Calculated properties

NH-terminated TiN(111) (1 ML of NH on the sites of the next N layer), Cl atom (no bond to the surface; accepting 3 H bonds from N) of reacted HCl (split into Cl (with no bond to the surface) and H (on N)), adsorption density 1.08 nm⁻² by r²SCAN ΔSCF on r²SCAN+rVV10 geometries (remark: its lab check passed, but had no case like this; an idealized termination; other products may be lower) → Cl 2p3/2 BE (vs. E_F, one-point calibration to experiment) 197.02 eV
clean C54-TiSi₂(001) slab, Cl atom (bonded to Ti of the surface) of reacted SiMe2Cl2 (split into C2H6ClSi (on Si and Ti) and Cl (on Ti)), adsorption density 0.64 nm⁻² by r²SCAN ΔSCF on r²SCAN+rVV10 geometries (remark: its lab check passed, but had no case like this; the thin slab distorts; the surface is metastable, as it has a lower form; other products may be lower) → Cl 2p3/2 BE (vs. E_F, one-point calibration to experiment) 198.15 eV
α-cristobalite SiO₂(101) with 4.9 Q³ silanols/nm², Cl atom (in ClOV; bonded to V) of the adsorbed product of the step O-VOCl2* + H → O-VOCl* + HCl (earlier: VOCl3 binds at O-H and loses Cl as HCl), adsorption density 0.61 nm⁻² by PBEsol ΔSCF on r²SCAN+rVV10 geometries (remark: its lab check passed, but had no case like this; the product may have lower forms) → Cl 2p3/2 binding energy (referenced to the vacuum level of the adsorbate-free surface, calibrated to one measured line) 204.49 eV
clean β-Ga₂O₃(010) surface, Cl atom (bonded to 2 Ga of the surface) of reacted HfCl4 (split into Cl3Hf (on Ga and O) and Cl (on Ga)), adsorption density 0.73 nm⁻² by r²SCAN ΔSCF on r²SCAN+rVV10 geometries (remark: its lab check passed, but had no case like this; the surface is metastable, as it has a lower form; other products may be lower) → Cl 2p3/2 binding energy (referenced to the vacuum level of the adsorbate-free surface, calibrated to one measured line) 205.65 eV
bare Cu(111) surface, Cl atom (bonded to 3 Cu of the surface; one of 2 alike) of the adsorbed product of the step WCl4* → WCl3* + Cl* (earlier: WCl5 dissociates at its bond to Cl), adsorption density 1.14 nm⁻² by PBEsol ΔSCF on r²SCAN+rVV10 geometries (remark: its lab check passed, but had no case like this; the product may have lower forms) → Cl 2p3/2 BE (vs. E_F, one-point calibration to experiment) 198.37 eV
HfO₂(001) (monoclinic, hydroxylated, bridging OH at 7.6 nm⁻²), Cl atom (bonded to Cl) of intact adsorbed Cl2, adsorption density 0.95 nm⁻² by HSE06 ΔSCF on r²SCAN+rVV10 geometries (remark: its lab check passed, but had no case like this; less sure, as electrons probably drifted into a level that the hole pulls down) → Cl 2p3/2 binding energy (referenced to the vacuum level of the adsorbate-free surface, calibrated to one measured line) 204.83 eV
bare AlN(101̄0) surface, Cl atom (in Cl4Si2; bonded to Si, and to Al of the surface; one of 2 alike) of reacted Si2Cl6 (split into Cl4Si2 (on Al and N) and 2 × Cl (on Al)), adsorption density 1.08 nm⁻² by r²SCAN ΔSCF on r²SCAN+rVV10 geometries (remark: its lab check passed, but had no case like this; other products may be lower) → Cl 2p3/2 binding energy (referenced to the vacuum level of the adsorbate-free surface, calibrated to one measured line) 205.53 eV
hydroxylated wurtzite ZnO(0001), with 5.6 bridging OH per nm², Cl atom (bonded to Cl) of intact adsorbed Cl2, coverage 0.92 per nm² by r²SCAN ΔSCF on r²SCAN+rVV10 geometries (remark: its lab check passed, but had no case like this; the slab has an unscreened polarization field; partly dissociated, with a bond stretched by over 18%; the slab's own field lowers the top's lines by roughly 0.2 eV against the substrate's; at best metastable, as a reacted form is lower; a bond of the surface opens; less sure, as electrons probably drifted into a level that the hole pulls down) → Cl 2p3/2 binding energy (referenced to the vacuum level of the adsorbate-free surface, calibrated to one measured line) 201.84 eV
bare Ge(100) p(2×2) surface with tilted dimers, Cl atom (in Cl2Si; bonded to Si; one of 2 alike) of the adsorbed product of the step SiCl3* → SiCl2* + Cl* (earlier: Si2Cl6 dissociates at its bond to SiCl3; SiCl3 = trichlorosilyl), adsorption density 0.78 nm⁻² by PBEsol ΔSCF on r²SCAN+rVV10 geometries (remark: its lab check passed, but had no case like this; the product may have lower forms) → Cl 2p3/2 binding energy (referenced to the vacuum level of the adsorbate-free surface, calibrated to one measured line) 203.86 eV
bare Ni(111) surface, Cl atom (in ClMoO2; bonded to Mo) of the adsorbed product of the step MoO2Cl2 → MoO2Cl* + Cl*, adsorption density 1.20 nm⁻² by PBEsol ΔSCF on r²SCAN+rVV10 geometries (remark: its lab check passed, but had no case like this; the product may have lower forms) → Cl 2p3/2 BE (vs. E_F, one-point calibration to experiment) 198.44 eV
bare β-Si3N4(0001), Cl atom (bonded to Si, and to Si of the surface; Cl-Si 2.18 Å, Cl-surface Si 2.19 Å; one of 2 alike) of intact adsorbed Si2Cl6, coverage 0.67 per nm² by r²SCAN ΔSCF on r²SCAN+rVV10 geometries (remark: its lab check passed, but had no case like this; the surface is metastable, as it has a lower form; partly dissociated, with a bond stretched by over 18%; at best metastable, as a reacted form is lower) → Cl 2p3/2 binding energy (referenced to the vacuum level of the adsorbate-free surface, calibrated to one measured line) 205.97 eV
bare α-Al2O3(0001), Cl atom (in Cl3Si; bonded to Si, and to Al of the surface; one of 2 alike) of the adsorbed product of the step SiCl3* → SiCl2* + Cl* (earlier: Si2Cl6 dissociates at its bond to SiCl3; SiCl3 = trichlorosilyl), coverage 0.73 per nm² by PBEsol ΔSCF on r²SCAN+rVV10 geometries (remark: its lab check passed, but had no case like this; the product may have lower forms) → Cl 2p3/2 binding energy (referenced to the vacuum level of the adsorbate-free surface, calibrated to one measured line) 204.37 eV
bare rutile-phase TiO₂ (110) substrate, Cl atom (in Cl3Ti; bonded to Ti) of the adsorbed product of the step TiCl4 → TiCl3* + Cl*, adsorption density 0.87 nm⁻² by r²SCAN ΔSCF on r²SCAN+rVV10 geometries (remark: its lab check passed, but had no case like this; the product may have lower forms) → Cl 2p3/2 binding energy (referenced to the vacuum level of the adsorbate-free surface, calibrated to one measured line) 204.14 eV
2×1-reconstructed Si(100) slab with both atoms of every dimer singly Cl-terminated, Cl atom (in Cl2Si; bonded to Si; one of 2 alike) of reacted SiCl2 (turned into Cl3Si (with Cl from the slab, on Si)), adsorption density 0.85 nm⁻² by r²SCAN ΔSCF on r²SCAN+rVV10 geometries (remark: its lab check passed, but had no case like this; other products may be lower) → Cl 2p3/2 binding energy (referenced to the vacuum level of the adsorbate-free surface, calibrated to one measured line) 205.06 eV
(100)-oriented orthorhombic Hf₀.₅Zr₀.₅O₂ on amorphous SiO₂, added Cl atom (bonded to 1 Zr at 2.40 Å and 2 Hf at 2.52 to 2.83 Å; 0.6 Å into the orthorhombic Hf0.5Zr0.5O2 from the interface) at an O vacancy with added Cl (charge +1; 0.6 Å into the orthorhombic Hf0.5Zr0.5O2 from the interface) in a stack by r²SCAN ΔSCF on HSE06 geometries (remark: atoms' shifts narrowly missed their lab check; one small model of the interface; the alloy is an ordered stand-in) → core-level Cl 2p3/2 binding energy (from the valence band maximum of orthorhombic Hf0.5Zr0.5O2, calibrated to one measured line) 197.31 eV
bare W(110) surface, Cl atom (in ClTi; bonded to Ti, and to W of the surface) of the adsorbed product of the step TiCl2* → TiCl* + Cl* (earlier: TiCl4 dissociates at its bond to Cl, then the fragment gives Cl to the face), adsorption density 0.88 nm⁻² by r²SCAN ΔSCF on r²SCAN+rVV10 geometries (remark: its lab check passed, but had no case like this; the product may have lower forms) → Cl 2p3/2 BE (vs. E_F, one-point calibration to experiment) 198.98 eV
hydroxylated h-La₂O₃(0001) with 10.0 OH nm⁻², Cl atom (bonded to 2 La of the surface; accepting 2 H bonds from O) of reacted HCl (split into Cl (on La) and H (on O)), adsorption density 0.83 nm⁻² by PBEsol ΔSCF on r²SCAN+rVV10 geometries (remark: its lab check passed, but had no case like this; one of several forms of this termination; the surface is metastable, as it has a lower form; other products may be lower; a little less sure, as it converged slowly) → Cl 2p3/2 binding energy (referenced to the vacuum level of the adsorbate-free surface, calibrated to one measured line) 201.79 eV
hydroxylated monoclinic ZrO2(-111), with 4.5 bridging OH per nm², Cl atom (bonded to Si, and to Zr of the surface; one of 2 alike) of intact adsorbed SiHCl3, coverage 0.75 per nm² by PBEsol ΔSCF on r²SCAN+rVV10 geometries (remark: its lab check passed, but had no case like this; at best metastable, as a reacted form is lower; a bond of the surface opens) → Cl 2p3/2 binding energy (referenced to the vacuum level of the adsorbate-free surface, calibrated to one measured line) 203.31 eV
Si₀.₅Ge₀.₅(100)-(2×1) slab whose dimer atoms each carry one Cl, surface Cl atom (bonded to Ga of the adsorbate; 0.6 Å below the adsorbate-free surface's top heavy atom) beside reacted GaEt3 (split into C4H10ClGa (with Cl from the slab, on Cl) and C2H5 (on Ge)), adsorption density 0.82 nm⁻² by r²SCAN ΔSCF on r²SCAN+rVV10 geometries (remark: its lab check passed, but had no case like this; one random arrangement of the alloy; other products may be lower) → Cl 2p3/2 binding energy (referenced to the vacuum level of the adsorbate-free surface, calibrated to one measured line) 203.75 eV